DFT results

perovskite SrTiO₃:La,Al (1 La_Sr + 1 Al_Ti per 4 f.u.), configuration: lowest energy found, film orientation: (001), biaxial strain: +3%, space group: P1, axes: pseudocubic with a ≤ b by PBEsol on r²SCAN+rVV10 geometries (remark: this method missed its lab check; for one orientation of the dopants) -> electronic contribution to the permittivity along a 5.49, high-frequency dielectric constant along b 5.47, high-frequency dielectric constant along c 5.66
wurtzite aluminum nitride in P6₃mc, Ge replacing N, total spin moment of 2 μB in the +3 charge state and 3 μB in the +2 charge state by HISS (remark: one charge is never the lowest (negative U); a lower electronic state was found; such values missed their lab check) -> photon energy of vertical emission on electron capture at charge +3, if radiative 2.38 eV, vertical excitation energy from the defect level to the CBM, initial charge state +2 6.45 eV, vertical emission energy for recombination of a valence band hole with the defect in charge state +2 0.17 eV, vertical hole photoionization energy of the defect in charge state +3 4.24 eV
(0001) plane of graphite, one impact of a neutral 14 eV Ar atom, approach at 60° from perpendicular, extrapolated incoming path passing two first-layer C atoms at 1.42 and 1.17 Å, target temperature 0 K, depth increasing inward from the highest host atom by r²SCAN molecular dynamics (remark: one trajectory, not a mean) -> substrate kinetic energy E_k at 178.4 fs 2.38 eV
the Mo adatom on Al-terminated C2/m Al8Mo3(201), top atoms shifted to the lowest form found in the cut's own cell, cell with β = 101° by RPBE (remark: not checked against measurements; a lower form of the defect may exist; this form of the face wouldn't be stable in equilibrium) -> effective energy of formation at 300 °C with respect to the bulk stoichiometric crystal 0.67 eV
free-standing (100) slab of tetragonal (P42/nmc) Hf₀.₅Zr₀.₅O₂ with 10 cation layers, indexed with a = 3.6 Å, b = 3.6 Å, c = 5.2 Å, alternating Hf/Zr layers, no adsorbates by r²SCAN+rVV10 (remark: not checked against measurements; it may have no barrier to the lower form; only metastable; the k-mesh can miss a band edge) -> electron affinity (EA) based on the bulk conduction band edge, averaged over the top and bottom surfaces 2.29 eV
rock-salt Ga₀.₇₅Sc₀.₂₅N doped with 8.33 at.% In (cation basis), fully relaxed Ga₃₂Sc₁₂In₄N₄₈ supercell, one special quasi-random structure by DFT-LDA (remark: the same calculation in r2SCAN+rVV10 missed its lab check) -> E − E_wz 429.7 meV per formula unit
Pca2₁ HfO₂ with 3.12% Ba on cation sites, compensated by vacancies on 1.56% of O sites, (001)-oriented film at +1% biaxial strain, single Hf₃₁BaO₆₃ special quasirandom structure by r²SCAN+rVV10 (remark: not checked against measurements) -> a-axis lattice constant 5.305 Å, lattice constant b 5.069 Å, cell length c 5.041 Å
hydroxylated m-ZrO₂(1̄11) with 4.5 bridging OH/nm², HfCl4 adsorbed on a full inhibitor layer of butylphosphonic acid (bound by BuPO3H2 + OH* → PC4H10O3* + H2O; 4.5 per nm²), 1.33 nm² supercell, gas pressure 10 Pa by transition-state theory on r²SCAN+rVV10 (remark: not checked against measurements; the reference layer relaxed to a lower form; with estimated vibrations) -> log₁₀ of the equilibrium fractional surface coverage of the undissociated molecule at 250 °C, reactions excluded -0.7
aqueous cleavage of the Sb-O bond of Sb(OH)2-OSb(OH)2 (a cluster model of the native oxide of a III-V compound of Sb) by HCl, 1 M pre-complexed etchant, +3 explicit H2O, associative route by ωB97M-V/SMD//B3LYP-D4 (remark: this method missed its lab check; no saddle was found, so a constrained structure stands in for it) -> Gibbs free energy of TS3 (Sb-O bond cleavage) relative to the separated reactants at 25 °C -0.7 kJ/mol
clean Ru(0001) surface, tricarbonyl(1,3-cyclohexadiene)ruthenium adsorbed on a full inhibitor layer of butylphosphonic acid (bound by BuPO3H2 → PC4H10O3* + ½ H2; 5.7 per nm²), slab cell with a surface area of 1.57 nm² by rev-vdW-DF2//r²SCAN+rVV10 (remark: not checked against measurements; the reference layer relaxed to a lower form) -> adsorption energy for molecular (undissociated) adsorption, negative if favourable -0.41 eV
PtSi (platinum silicide) in Pnma, Si randomly substituted for Pt, mean over directions with stationary atoms, defect-to-lattice-site ratio 6.0:100, or 12% of the platinum positions by PBEsol + Kubo-Greenwood (remark: not checked against measurements; the perfect host distorts too; part may come from the host's own distortion; many defects may have changed form on relaxing) -> residual resistivity ρ_0 156 μΩ cm, concentration-normalised residual resistivity of the defects 26 μΩ cm per % of sites
Cu vacancy in the (110) surface of fcc Cu, extended 160-site supercell, bulk-truncated surface by DFT (PBEsol) (remark: the same calculation in r2SCAN missed its lab check on pure metals' adatoms) -> E_m∥, migration barrier in the [1̄10] direction 0.65 eV, E_m⊥, migration barrier perpendicular to the [1̄10] direction 0.89 eV
Mo₂N (dimolybdenum nitride) in I4₁/amd, H randomly substituted for N, defect-to-lattice-site ratio 3.1:100, corresponding to 9% of the nitrogen positions by r²SCAN on PBEsol geometries (remark: the perfect host distorts too; even the perfect host changes shape in PBEsol, so it may not keep this structure) -> Fermi-level DOS per atom 0.52 states/(eV atom)
monoclinic (P21/c) HfO2 with Al on 6.25% of the cation sites, compensating vacancies on 1.56% of the O sites and uncompensated vacancies on 3.12% of the O sites, stress-free, one quasi-random Hf30Al2O61 cell by HSE06 hybrid DFT (remark: not checked against measurements) -> mean strain-clamped static permittivity, electronic plus ionic 16.7, average ion-clamped dielectric constant ε_∞ 4.44, smallest principal component of the clamped static dielectric tensor 14.3, second-largest principal static permittivity at constant strain 17.0, highest principal static relative permittivity at constant strain 18.7
an isolated pair of neutral Re and Hg atoms, lowest electronic state found, relative to the separate atoms by scalar-relativistic Hartree-Fock (remark: not checked against measurements) -> potential energy of interaction with the atoms 0.45 Å apart 7886.1 eV, potential energy of interaction with the atoms 0.5 Å apart 5495.9 eV, potential energy of interaction with the atoms 0.6 Å apart 2820.9 eV, potential energy of interaction with the atoms 0.7 Å apart 1566.6 eV, potential energy of interaction with the atoms 0.8 Å apart 909.5 eV, potential energy of interaction with the atoms 0.9 Å apart 545.7 eV
an In dangling bond (backed by two P and one O) near the interface of Al2O3 on In-terminated InP(001), 0.4 Å into the InP from interface 2, the lower cation-terminated (001) face of InP against Al2O3, total charge 0, reaction: In-H → bare In + H in a nearby bond by r2SCAN meta-GGA (remark: one path at one site in one model; the bonds that change differ from those named; not checked against measurements) -> forward activation energy 1.20 eV
F_O in amorphous In-Ga-Zn-O (In:Ga:Zn = 3:1:2), at an O site with original In–O bond lengths of 2.03, 2.05 and 2.08 Å, E_F at the CBM, referenced to ½F₂ and ½O₂ by HISS (remark: a learned potential made the glass; not checked against measurements; one site in one model) -> formation energy in charge state +1 -0.47 eV, formation energy in charge state -1 0.93 eV
TiSi₂ (titanium disilicide) in Fddd, P at an interstitial site, P on the Si site with the host atom pushed off it, p(P2) = 1 bar, assuming no compound formation by r²SCAN+rVV10 on rescaled r²SCAN geometries (remark: not checked against measurements; a lower, broken-up form of the interstitial isn't counted) -> base-10 logarithm of the solid solubility of phosphorus at 100 °C in atoms per matrix atom -19.3, base-10 logarithm of the solid solubility of phosphorus at 400 °C in atoms per matrix atom -12.5, base-10 logarithm of the solid solubility of phosphorus at 800 °C in atoms per matrix atom -9.2
amorphous In-Ga-Zn oxide (In:Ga:Zn = 2:1:3), H atom (neighbours Zn at 1.83 Å (which has 4 O), Zn at 1.88 Å (4 O); nearest O at 2.20 and 2.26 Å) with the most spin in its sphere at interstitial H (charge 0; as H on metal; nearest metals Zn at 1.8 Å, Zn at 1.9 Å, Zn at 2.6 Å, Ga at 2.6 Å and Zn at 3.0 Å) by r2SCAN meta-GGA (remark: a learned potential made the glass; the structure isn't a minimum in HSE06; this form is never the stable one in HSE06) -> l = 0 component of the spin population in the atom's PAW augmentation sphere 0.239 electrons
5-layer stack of MoS2 in AbA BcB CaC AcA BaB stacking, atomic planes listed from the bottom, A/B/C for anions and a/b/c for cations by DFT-LDA (remark: not checked against measurements) -> VBM relative to the vacuum level above -5.370 eV, conduction band edge E_c relative to the vacuum level on the upper side -4.571 eV
aqueous cleavage of the Ti-N bond of Ti(OOH)(OH)2-NHTi(OH)3 (a cluster model of titanium nitride in peroxide) by HF, 3 extra explicit H2O, [etchant] = 1 M, incoming ligand coordinates to the metal first by ωB97M-V/C-PCM//B3LYP-D4 (remark: this method missed its lab check; the metal has fewer neighbors than in many solids, so may react far more easily than its film; the metal may hold too few waters; ωB97M-V's barriers on metals are below measured ones; forms with a further bridge, which can be much lower, were left out) -> largest free energy barrier at 25 °C measured from the reactants or any preceding minimum 36.1 kJ/mol, log10(k_Eyring/s⁻¹) per bond at 25 °C with 1 mol/L etchant 6.5
CHCHNH₂ on the mixed aluminum/nickel-terminated NiAl (110) surface by r²SCAN+rVV10//rev-vdW-DF2 (remark: the same calculation in rev-vdW-DF2 missed its lab check) -> E_f [CH₄(g)/NH₃(g)/H₂(g) reference] 2.41 eV
Ni segregant at the O-terminated Mo(110)/SiO₂(0001) coincidence interface (SiO₂ as α-quartz), on the most loosely packed Mo site, 1.19 nm²/solute, 17:6 matched surface cells, rotated 4.7°, SiO₂ strained by -0.9%/-4.3% by r2SCAN meta-GGA (remark: not checked against measurements; an idealized interface, with no sites tried inside the SiO2; the partner has distorted) -> energy of the segregated solute minus that of the solute on a substitutional site in bulk Mo 0.06 eV
shorted Hf₀.₅Zr₀.₅O₂-based FeCAP (Pca21 phase, (001) orientation) with CoSi₂(001) electrodes terminated by silicon, 8 cation planes thick, ordered alloy, fluorite-type CoSi2 strained to fit the film, abrupt single-domain model, polarization counted from cubic fluorite, with 1 O removed for each outermost cation at its top interface, polarized toward the top interface by RPBE on r²SCAN+rVV10 geometries (remark: not checked against measurements; the electrode is strained by up to 5.1%; includes any change in the interface's reconstruction) -> energy of the oxygen-poor interface relative to the stoichiometric one (uncorrected, chemical potential set by O₂ at 0 K) 3.86 eV per O removed